- amorphous SiO2 with 4.1×10¹⁴ OH/cm², reaction O-[C3H9Si]* + Ru(EtCp)2 → O-Ru(EtCp)* + [C3H9Si]EtCp (Ru(EtCp)2 = bis(ethylcyclopentadienyl)ruthenium) at a full inhibitor layer of (diethylamino)trimethylsilane (bound by SiMe3(NEt2) + H* → SiC3H9* + C4H11N; 2.8 per nm²), less one molecule per cell,, 1.45 nm² slab cell, gas phase at 10 Pa: transition-state theory on ωB97M-V//r²SCAN+rVV10 (remark: not checked against measurements; a higher saddle may lie on the way; from a constrained structure, not a true saddle; one patch of a glass that a learned potential made; the slab has a lower form; with estimated vibrations) log10 of the rate constant from the adsorbed state in s⁻¹ at 250 °C -27.4
- amorphous Si3N4 surface with 4.3 NH2 nm⁻² and 4.3 NH nm⁻², reaction N-H* + Ru(tmm)(CO)3 → N-Ru(CO)3(tmm·H)* (Ru(tmm)(CO)3 = tricarbonyl(trimethylenemethane)ruthenium) at a full inhibitor layer of acetic acid (bound by AcOH + NH2* → C2H3O2* + NH3; 4.3 per nm²), less one molecule per cell,, 1.16 nm² slab cell, gas phase at 10 Pa: transition-state theory on optB88-vdW//r²SCAN+rVV10 (remark: not checked against measurements; from a constrained structure, not a true saddle; its edge-sharing tetrahedra may be unusually reactive; one patch of a glass that a learned potential made; the slab has a lower form; the true top may be higher; with estimated vibrations) log10 of the rate constant from the adsorbed state in s⁻¹ at 250 °C -0.1
- pristine W(110), reaction [C5H7O2]* + Hf(NMe2)4 → NMe2* + [C5H7O2]Hf(NMe2)3* (Hf(NMe2)4 = tetrakis(dimethylamido)hafnium) at a full inhibitor layer of acetylacetone (enol) (bound by Hacac → C5H7O2* + ½ H2; 2.7 per nm²), 1.48 nm² slab cell, gas phase at 10 Pa: transition-state theory on optB88-vdW//r²SCAN+rVV10 (remark: not checked against measurements; from a constrained structure, not a true saddle; with estimated vibrations) log10 of the rate constant from the adsorbed state in s⁻¹ at 250 °C -20.3
- bare Cu(111), reaction [C2H3O2]* + Ta(NMe2)5 → NMe2* + [C2H3O2]Ta(NMe2)4* (Ta(NMe2)5 = pentakis(dimethylamido)tantalum) at a full inhibitor layer of acetic acid (bound by AcOH → C2H3O2* + ½ H2; 6.7 per nm²), less one molecule per cell,, 1.48 nm² cell, gas at 10 Pa: transition-state theory on rev-vdW-DF2//r²SCAN+rVV10 (remark: not checked against measurements; a surface atom is drawn up, over an unknown barrier; from a constrained structure, not a true saddle; the constraint may raise the top; with estimated vibrations) log10 of the rate constant from the adsorbed state in s⁻¹ at 250 °C -2.0
- pristine Ru(0001), reaction BuNH2 → C4H10N* + H* (by N-H scission; BuNH2 = butylamine), 1.01 nm² slab cell, gas phase at 10 Pa: transition-state theory on optB88-vdW//r²SCAN+rVV10 (remark: r2SCAN+rVV10 missed its lab check on sticking probabilities; with estimated vibrations) log10 of the rate constant from the adsorbed state in s⁻¹ at 250 °C 2.1
- amorphous Al2O3 with 7.2 OH per nm², reaction O-H* + AlMe2(OiPr) → O-AlMe(OiPr)* + CH4 (AlMe2(OiPr) = isopropoxodimethylaluminium) at a full inhibitor layer of acetylacetone (enol) (bound by Hacac + OH* → C5H7O2* + H2O; 3.6 per nm²), less one molecule per cell,, 1.11 nm² cell, gas at 10 Pa: transition-state theory on optB88-vdW//r²SCAN+rVV10 (remark: not checked against measurements; one patch of a glass that a learned potential made; the slab has a lower form; with estimated vibrations) log10 of the rate constant from the adsorbed state in s⁻¹ at 250 °C 5.0
- amorphous HfO2 with 6.7×10¹⁴ OH/cm², reaction O-H* + HfCp(NMe2)3 → O-Hf(C5H5)(NMe2)2* + HNMe2 (HfCp(NMe2)3 = (cyclopentadienyl)tris(dimethylamido)hafnium) at a full inhibitor layer of methanethiol (bound by MeSH + OH* → CH3S* + H2O; 3.3 per nm²), 1.19 nm² slab cell, gas phase at 10 Pa: transition-state theory on optB88-vdW//r²SCAN+rVV10 (remark: not checked against measurements; a spectator ligand has slipped on or left its metal; one patch of a glass that a learned potential made; the top may be a constrained point on the way into the layer; with estimated vibrations) log10 of the rate constant from the adsorbed state in s⁻¹ at 250 °C -8.3
- bare TiN(100) surface, reaction [C4H9S]* + Ru(EtCp)2 → EtCp* + [C4H9S]Ru(EtCp) (Ru(EtCp)2 = bis(ethylcyclopentadienyl)ruthenium) at a full inhibitor layer of butanethiol (bound by BuSH → C4H9S* + ½ H2; 5.6 per nm²), less one molecule per cell,, 1.78 nm² slab cell, gas phase at 10 Pa: transition-state theory on optB88-vdW//r²SCAN+rVV10 (remark: not checked against measurements; from a constrained structure, not a true saddle; the reference layer relaxed to a lower form; with estimated vibrations) log10 of the rate constant from the adsorbed state in s⁻¹ at 250 °C -31.8